Formula; Symmetry; Method; Remark; E_mix (ref. La6As2SbBi3 and La6As2SbP3, both C2/m) [meV per atom]
La6As2SbBi2P; C2/m; LAK; doubtful: it includes the strain energy of another functional's geometry; 14.30